DFT results

1. 6R-TaS2, In dopant on a Ta site (site 1 of 2), sublattice concentration 1/8: DFT (PBEsol) near-Fermi-level density of states (DOS, window half-width ≈ 0.4 eV) 0.442 states/eV per atom
2. CrGe2F6 (P-1): PBEsol+DMFT largest screened d-shell local moment in the paramagnetic phase 3.933 μ_B, max. d-shell μ_inst 3.957 μ_B
3. Nb2Ni (I4/mcm), Zr dopant on a Nb site, sublattice concentration 1/16: DFT (r2SCAN) cell length a 6.220 Å, c 4.877 Å, avg. dopant–NN distance (15 neighbors) 3.021 Å, volumetric strain based on volume per atom 0.951 %
4. YAlN2 (P-4m2), neutral Y on the Al site, 32 atoms per supercell: hybrid DFT (HSE06) average outward displacement of the defect's nearest neighbors 0.282 Å, max. displacement of host atoms 0.288 Å